Simulation summary

compound	symmetry	system	method	remark	bulk modulus [GPa]
hexagonal MgZr8	P6/mmm	-	DFT (PBEsol)	-	93
hexagonal Hf3Rh2PdAl3	P-62m	-	PET-OMat-S (machine-learned potential)	-	141
cubic Sc3BiN	Pm-3m	-	DFT (PBEsol)	-	109
rhombohedral Li2SiSO6	R3	-	hybrid DFT (HSE06)	-	119
monoclinic C14H8Se2	P2_1/c	-	r2SCAN+D3(BJ)	-	11
MgBe3S3Se	Pmm2	-	DFT (r2SCAN)	-	82
cubic AgNiSn	F-43m	-	DFT (LDA)	-	128
orthorhombic Ga4AlP3As2	Imm2	-	DFT (r2SCAN)	-	82
orthorhombic Sc2SbSe	Pmmn	-	DFT (r2SCAN)	-	75
RbTlHg2Sb2	P-3m1	on the lattice of CsTlHg2Sb2	DFT (r2SCAN)	-	22
Co5Pd2	C2/m	-	SevenNet-0 (machine-learned potential)	-	164
monoclinic Sc3Zn2Si4	C2/m	-	SevenNet-l3i5 (machine-learned potential)	-	88
tetragonal Ir8Ni	I4/mmm	-	GFN1-xTB (tight binding)	-	166
cubic NbRuCoTi	F-43m	-	DFT (r2SCAN)	not the ground state	208
tetragonal MgY3Ga2	P4/mmm	-	PET-MAD-S 1.6 (machine-learned potential)	-	55
Y3In2N5	Immm	-	DFT (PBEsol)	-	168
tetragonal Ti4Fe	I4/m	-	EAM (force field)	-	118
tetragonal Pt5PbP	P4/mmm	-	GAM	-	163
TlCdSbBr6	P312	-	DFT (r2SCAN)	-	16
rhombohedral Hf6NO	R-3	-	DFT (PBEsol)	-	159
CrPt2Ga	P4/mmm	-	PET-OMat-S (machine-learned potential)	-	166
tetragonal URuAl5	P4/mmm	-	DFT (PBEsol)	not the ground state	114
triclinic Eu6FeCoC8	P-1	-	PET-OMat-S (machine-learned potential)	-	74
tetragonal Pt3Cu5	I-4m2	-	EAM (force field)	-	165
tetragonal Mn4Co3Fe	P4/mmm	-	PET-OMat-S (machine-learned potential)	-	169
rhombohedral AlAgF6	R-3	-	SevenNet-0 (machine-learned potential)	-	32
cubic TiBiO3	Pm-3m	-	DFT (PBEsol)	-	194
cubic TiAg2Al	Fm-3m	with the lattice vectors of TiCu2Al	SOGGA	-	304
rhombohedral CsIrS2	R3m	-	MACE-MPA-0 (machine-learned potential)	-	68
Ba6MgHg	I4/mmm	-	DFT (r2SCAN)	-	11
cubic TiPt4Cu	F-43m	with the lattice vectors of TiCo4Cu	DFT (r2SCAN)	-	769
cubic W4PdGaS8	F-43m	-	DFT (PBEsol)	-	137